{"compound": "reaction Al(CH3CH(CH2)CH3)3* → Al(CH3CH(CH2)CH3)2* + CH3CH(CH2)CH3* on Al/Ni-terminated NiAl(110) precovered with 1.2 iPr-dad per nm²", "system": "1.64 nm² cell, iPr-dad: 1,4-diisopropyl-1,4-diazabutadiene", "method": "harmonic transition-state theory on optB88-vdW//rev-vdW-DF2", "remark": "the same calculation in rev-vdW-DF2 missed its lab check on clean surfaces' barriers; any barrier to entering the layer is left out; may be too fast, as any rise to the separated fragments isn't counted", "decadic logarithm of the reactive sticking coefficient at 300 °C in the absence of blocking by the layer": -0.4}
{"compound": "the reaction HCOOH* → COOH* + H* on Mo(321) precovered with 1.8 acac per nm²", "system": "1.67 nm² cell, acac: acetylacetonate", "method": "harmonic transition-state theory on optB88-vdW//rev-vdW-DF2", "remark": "the same calculation in rev-vdW-DF2 missed its lab check on clean surfaces' barriers; the layer has a lower arrangement that the search missed; any barrier to entering the layer is left out", "decadic logarithm of the reactive sticking coefficient at 300 °C in the absence of blocking by the layer": 0.0}
{"compound": "pristine RuAl(110)", "system": "ordered monolayer of the phosphonic acid C18H39O3P (R-PO(OH)2 → RPO3H* + ½ H2, R = octadecyl), 3.99 molecules per nm², 1 per cell", "method": "rev-vdW-DF2", "remark": "this kind of calculation missed its lab check; r2SCAN+rVV10's magnetism here may be an artefact", "SAM thickness (uncoated surface's top atom to molecules' top atom, H atoms excluded) [Å]": 19.2}
{"compound": "AlN", "system": "Zn at the Al position paired with Hf at the Al position, charge +1, spin 1/2, about Cs symmetry, nucleus: Al with 4 N at 1.89 to 1.90 Å, 2.89 Å from the atom with the most spin", "method": "r2SCAN on HSE06 geometries", "²⁷Al quadrupolar coupling constant [MHz]": 1.53, "site spin magnetisation (Voronoi-cell integration) [electrons]": -0.003}
{"compound": "bare Rh(111)", "system": "recoil ejection of Rh from the surface, kick along the outward normal to the Rh atom, which has 9 Rh-Rh bonds to the surface and is outermost, 0.75 nm² cell at 0 K, one trajectory after a recoil of 7.48 eV", "method": "r2SCAN molecular dynamics", "height gained by the rhodium atom after 145.73 fs [Å]": 3.55, "height gained by the rhodium atom after 187.73 fs [Å]": 4.03, "height gained by the rhodium atom after 241.73 fs [Å]": 4.54}
{"compound": "amorphous mixed oxide of indium, gallium and zinc in the atomic proportions 1:1:2", "system": "Ga atom (bonded to 4 O; 3.71 Å from the defect) at an O vacancy with one H 2.1 Å away (charge -1; as H on metal; the missing O was bonded to 1 Ga and 3 Zn; the metals nearest to the vacant site are Ga at 1.5 Å, Zn at 1.7 Å, Zn at 1.8 Å, Zn at 2.0 Å and Zn at 3.3 Å)", "method": "HSE06 on r2SCAN geometries", "remark": "such values missed their lab check; a learned potential made the glass; it may ionize in a larger cell; metals trap two of the electrons, and in HSE06 such forms are almost never as stable as charge +1", "⁷¹Ga quadrupolar coupling constant C_Q [MHz]": 24.3}
{"compound": "second transition state of the H3PO4 wet etch step cutting the Ti-N bond of Ti(OH)3-NH2, a cluster standing in for the oxidised surface of titanium nitride", "system": "3 further explicit waters, etchant at 1 mol/L, a path on which the metal first binds the new group; at this point: Ti-N breaks and H transfer", "method": "ωB97M-V/SMD//B3LYP-D4", "bond order (Wiberg) of the Ti–N linkage to the departing fragment": 0.14, "intrinsic atomic orbital (IAO) charge on the Ti center [e]": 1.47, "intrinsic atomic orbital (IAO) charge of the departing nitrogen [e]": -0.85}
{"compound": "germanium (100) (clean p(2×2) asymmetric-dimer starting surface, HBr uptake 0.8 nm⁻²)", "system": "recoil ejection of GeBr from the surface, kick along the outward normal to the group GeBr as a whole, which has 3 Ge-Ge bonds to the surface and whose Ge lies 2.23 Å below the highest atom, 1.28 nm² cell at 0 K, one trajectory after a recoil of 7.327 eV", "method": "r2SCAN molecular dynamics", "GeBr restoring force (t = 181.19 fs) [eV/Å]": 0.49, "GeBr restoring force (t = 225.19 fs) [eV/Å]": 0.43, "GeBr restoring force (t = 275.79 fs) [eV/Å]": 0.24}
{"compound": "interstitial O near the interface of amorphous Al2O3 on monolayer MoS2", "system": "2.1 Å into the amorphous Al2O3 from interface 1, bonded to 1 Al + 1 O at charge +2, bonded to 2 Al + 1 H at charge -2", "method": "HSE06+D3(BJ)", "remark": "one site in one model; a metastable level; the defect moves or rebonds away from this site; this method missed its lab check", "E(-1/-2) − EV, with EV of amorphous Al2O3 [eV]": 1.20, "CTL (-1/-2) depth below the a-Al2O3 CBM [eV]": 4.24}
{"compound": "reaction Cu(hfac)(vtms)* → Cu(hfac)* + vtms* on Cu(111)", "system": "hfac: hexafluoroacetylacetonate, vtms: vinyltrimethylsilane, SiC5H12", "method": "rev-vdW-DF2", "remark": "this method puts whole depositions too far uphill", "reaction energy at infinite separation of the adsorbed species [eV]": 0.40}
{"compound": "MgO", "system": "O vacancy defect paired with B at the Mg position, charge 0, Cs symmetry, local vibrational mode: the highest of 2", "method": "r2SCAN", "mode kinetic energy fraction on the defect B": 0.52, "mode kinetic energy fraction on O at 1.52 Å from the defect B atom (higher value of 2 such neighbors)": 0.16, "kinetic energy distribution (KED) fraction for the more weakly contributing of 2 O atoms located 1.52 Å from the defect B": 0.12, "angle between ⟨111⟩ and the displacement of the defect B atom [deg]": 17}
{"compound": "Si", "system": "substitutional Pd", "method": "HSE06", "0–0 transition energy for electron capture starting from charge state +1 [eV]": 0.77}
{"compound": "LiF (100) surface", "system": "ligand transfer F* + CH3COOH → CH3COO* + HF, which hands CH3COO to a top Li atom (originally bonded to 5 F), 1.18 nm² cell", "method": "HSE06-D3(BJ)//r2SCAN+rVV10", "remark": "not checked against measurements; the ligand ends on another atom", "net reaction energy including product desorption, relative to the separated reactants [eV]": 0.44}
{"compound": "α-cristobalite SiO2(101) with 4.9 single silanols per nm²", "system": "band of the Si-O stretch of OH bonded to Hf and Si (one mode per cell) at the reacting site before the step O-HfBr3* + H2S → O-HfBr2(SH)* + HBr (earlier: HfBr4 binds at O-H and loses Br as HBr), 1.6 nm² cell", "method": "r2SCAN+rVV10", "remark": "not checked against measurements; less sure, as it couples to atoms that were held", "integrated IR absorption intensity per cell, polarised along the surface normal [km/mol]": 52}
{"compound": "Co on the Al site at the Σ5 (310)[001] symmetric tilt grain boundary of L1_2 Al3Sc", "system": "0.95 solute atoms per nm²", "method": "LAK + Landauer transport", "remark": "the same calculation in r2SCAN missed its lab check on pure metals' clean boundaries; may not be converged", "RA_doped − RA_clean [fΩ m²]": 0.040, "resistance–area product (RA) [fΩ m²]": 1.85, "average electron reflection coefficient [%]": 51.7, "Landauer–Büttiker conductance per unit area [×10¹⁵ S/m²]": 0.2790}
{"compound": "hydroxylated wurtzite ZnO(0001), with 5.6 bridging OH per nm²", "system": "surface O atom (bonded to H and Zn; accepting an H bond from O; 0.2 Å above the adsorbate-free surface's top heavy atom) beside the adsorbed product of the step O-H* + SnBr4 → O-SnBr3* + HBr, coverage 0.92 per nm²", "method": "r2SCAN+rVV10", "remark": "the slab has an unscreened polarization field; the product may have lower forms", "O-H bond distance [Å]": 0.96, "O-Zn bond distance [Å]": 1.97, "H···A hydrogen-bond length (accepted from O) [Å]": 1.60}
{"compound": "reactant adduct in the vapor-phase protolysis step Ta(CH3)(OH)2Cl2 + H2O → Ta(OH)3Cl2 + CH4", "system": "singlet", "method": "PBE0-D3(BJ)//ωB97X-D3(BJ)", "remark": "not checked against measurements", "H(298 K) − ΣH(free reactants, 298 K) [kJ mol⁻¹]": -46.7}
{"compound": "one tantalum atom adsorbed on a 1T-phase ZrS2 monolayer", "method": "r2SCAN+rVV10", "shortest distance to an S atom at the most stable adsorption site [Å]": 2.33, "vertical distance above the outermost atom of the clean surface, at the minimum-energy site [Å]": 0.78, "q_Bader at the most stable adsorption site [e]": 1.15, "absolute value of the Hirshfeld-projected spin moment on the adatom, most stable site [μB]": 0.39}
{"compound": "Pt_4 cluster on β-Si3N4(10-10) with 4.5 NH2 and 4.5 NH groups per nm²", "system": "lowest form found, unreacted with the surface", "method": "PBEsol", "remark": "the same calculation in r2SCAN+rVV10 missed its lab check; an atom lies within the surface; rests on an intact structure that is metastable against reacting with the surface", "energy gain per atom on clustering of isolated adatoms (positive if clustering is favorable) [eV]": 1.09}
{"compound": "amorphous form of Ga2O3", "system": "Ga atom (neighbours O at 1.83, 1.84 and 1.92 Å; H at 1.60 Å; nearest metal Ga at 3.06 Å; 1.6 Å from the defect) at an O vacancy holding two H (charge +2; as one H on metal and a hydroxyl; the missing O was bonded to 3 Ga; nearest metals Ga at 1.9 Å, Ga at 2.3 Å, Ga at 2.5 Å, Ga at 2.7 Å and Ga at 2.9 Å)", "method": "HSE06 on r2SCAN geometries", "remark": "such values missed their lab check; a learned potential made the glass; the sign means little, as η is near 1", "⁷¹Ga quadrupolar coupling constant C_Q [MHz]": 23.0, "EFG asymmetry parameter η": 0.96}
{"compound": "the gas-phase dissociative electron attachment e⁻ + Y(OAc)3 → Y(OAc)2 + OAc⁻", "method": "B2GP-PLYP-D3(BJ)//ωB97X-D3(BJ)", "remark": "not checked against measurements", "Eth (thermochemical, 0 K) [eV]": 3.03}
{"compound": "clean Ir(111)", "system": "band of the Mo-O stretch of O bonded to Ir and Mo (one mode per cell) at the reacting site after the step MoO2Cl* → MoO2* + Cl* (earlier: MoO2Cl2 dissociates at its bond to Cl), 1.0 nm² cell", "method": "r2SCAN+rVV10", "remark": "the product may have lower forms", "mean bond length ⟨r⟩ of the stretching bonds [Å]": 1.802, "Cartesian force constant of the bonded pair projected onto the bond axis [eV/Å²]": 27.2}
{"compound": "HfZrO4", "space_group": "Pc", "system": "F at the O position paired with Al at the Hf position, polar orthorhombic phase, Hf and Zr in alternate (001) planes, charge -1, spin 1/2, on the O site with 2 Hf and 1 Zr at a mean 2.11 Å, about C1 symmetry, nucleus: O with 2 Zr at 2.13 to 2.18 Å and 2 Hf at 2.13 to 2.29 Å, 2.18 Å from the atom with the most spin", "method": "HSE06", "isotropic part of the ¹⁷O hyperfine tensor [MHz]": -8.80, "¹⁷O anisotropic HFCC A_aniso (A∥ = A_iso + 2A_aniso) [MHz]": -5.68, "¹⁷O quadrupole coupling constant [MHz]": 1.06, "EFG asymmetry parameter η": 0.88, "site spin magnetisation (Voronoi-cell integration) [electrons]": 0.071, "local s-channel spin population (PAW-sphere projection) [electrons]": 0.001}
{"compound": "amorphous In-Zn oxide (In:Zn = 1:2)", "system": "O atom (bonded to 1 In and 3 Zn; 3.66 Å from the defect) at an O vacancy (charge +2; the missing O was bonded to 2 In and 2 Zn; nearest metals Zn at 2.2 Å, In at 2.5 Å, Zn at 2.6 Å, In at 2.6 Å and Zn at 3.3 Å)", "method": "r2SCAN", "remark": "not checked against measurements; a learned potential made the glass; without the cell's charged background, about 0.2 eV higher per unit of positive charge; with the core hole its sign may differ", "initial-state O 1s core-level binding energy shift relative to the O average in the defect-free film [eV]": 0.60, "initial-state contribution to the O 1s binding energy shift, referenced to the same atom with no defect present [eV]": 0.24}